[r2SCAN] c-Si, interstitial Rh (Rhᵢ), charge state -1 (remark: such values missed their lab check; one k-point can split like atoms by about 0.3 eV; the frozen core may make Si's shifts 10 to 20% too large): initial-state Si 2p BE shift vs. the perfect crystal (avg. of 3 atoms, 2.4 Å from defect center) = -0.37 eV, initial-state Si 2p BE shift vs. the perfect crystal (avg. of 3 atoms, 2.5 Å from defect center) = -0.33 eV, Si 2p initial-state CLS (binding-energy scale, perfect-crystal reference) of one atom at a distance of 2.7 Å from the defect centre = -0.22 eV, initial-state Si 2p BE shift vs. the perfect crystal (avg. of 3 atoms, 3.0 Å from defect center) = -0.29 eV, initial-state Si 2p BE shift vs. the perfect crystal (avg. of 3 atoms, 4.1 Å from defect center) = -0.29 eV, Si 2p initial-state CLS (binding-energy scale, perfect-crystal reference) of one atom at a distance of 4.3 Å from the defect centre = -0.26 eV